Calculated properties

According to HSE06 ΔSCF on r²SCAN+rVV10 geometries, an O atom (bonded to Mo, and to In of the surface; one of 2 alike) of intact adsorbed MoO2Cl2 on clean (110)-oriented InP surface (surface coverage 0.68 nm⁻²) (remark: its lab check passed, but had no case like this; less sure, as electrons probably drifted into a level that the hole pulls down) has a binding energy Eb of the oxygen 1s level with respect to the vacuum level of the surface without adsorbates (calibrated to one measured line) of 535.80 eV. At the HSE level, the Cd-Si pair (Cd_Ga–Si_Ga) in wurtzite gallium(III) nitride (charge +1, spin 1/2, about C1 symmetry, nucleus: Ga with 4 N at 1.93 to 1.95 Å, 1.95 Å from the atom with the most spin, the higher in isotropic coupling's size of 2 such) (remark: the isotropic part lacks core polarization) shows a smallest-magnitude principal value of the ⁶⁹Ga hyperfine tensor of -83.7 MHz, an intermediate-magnitude principal value of the ⁶⁹Ga hyperfine tensor of -87.0 MHz and a ⁶⁹Ga principal hyperfine coupling constant (largest in magnitude) of -87.8 MHz.